Computed values

We ran DFT-PBEsol on Ti5Co4Pt in P4/mmm and found that its volume is 13 Å³ per atom.
When Ti2MoGa2 in P4/mbm is calculated with PET-OMat-S (machine-learned potential), the volume is 16 Å³ per atom.
When Ta2W3Mo2 in R-3m (-2% biaxial strain in the (0001) plane) is calculated with HSE12s, the volume is 16 Å³ per atom.
When In2Ga4Te5Se in Cm (+3% biaxial strain in the (010) plane) is calculated with PET-MAD-S 1.6+D3(BJ) (machine-learned potential), the volume is 33 Å³ per atom.
We ran MACE-MPA-0 (machine-learned potential) on Hf2Pt2Co2ZnGa in P-4m2 (at 3 GPa) and found that its volume is 15 Å³ per atom.
We ran hybrid DFT (HSE06) on FrRb2VTe4 in I-42m and found that its volume is 46 Å³ per atom.
We ran SevenNet-0 (machine-learned potential) on Zn2Si2P3Sb in C2 and found that its volume is 21 Å³ per atom.
When Hg8S3O2SeTe2 in Pmm2 is calculated with SevenNet-l3i5 (machine-learned potential), the volume is 27 Å³ per atom.